Calculations on a neutral Li interstitial in β-Si3N4 (space group P63/m) (28-atom cell, Si-rich) with PBE (remark: doubtful) yield an E<sub>form</sub> of 2.2 eV.
Calculations on a neutral H interstitial in tetragonal ZrOS (space group P4/nmm) (48-atom cell, from the pure elements) with PBE yield an E<sub>form</sub> of 2.0 eV.
Calculations on neutral H at an interstitial site (H<sub>i</sub>) in L-FOSb (24-atom cell, from the pure elements) with PBE+D3(BJ) yield an E<sub>form</sub> of 1.4 eV.
Calculations on a neutral Si-on-Ir antisite defect (SiIr) in IrNi<sub>3</sub>Si<sub>4</sub> (space group Pm) (32-atom cell, from the pure elements) with r²SCAN (remark: doubtful: it includes the strain energy of another functional's geometry) yield an E<sub>form</sub> of 3.4 eV.
With PBEsol, we obtain for the neutral O self-interstitial (O<sub>i</sub>) in Be<sub>5</sub>O<sub>6</sub>Zn (space group Cm) (36-atom cell, from the pure elements) (remark: doubtful: it includes the strain energy of another functional's geometry) an E<sub>form</sub> of 2.5 eV.
With PBEsol, we obtain for a neutral F interstitial in Zn2SSe (space group P3m1) (under +3% of biaxial strain in the (0001) plane, 36-atom cell, from the pure elements) an E<sub>form</sub> of -1.2 eV.
Calculations on a neutral Ti monovacancy (VTi) in rutile (O<sub>2</sub>Ti) (24-atom cell, O-rich) with PW91 yield an E<sub>form</sub> of 5.0 eV.
Calculations on a neutral Co-on-Al antisite defect (CoAl) in AlCo<sub>2</sub>Fe (space group Fm-3m) (32-atom cell, from the pure elements) with PBEsol yield an E<sub>form</sub> of 1.8 eV.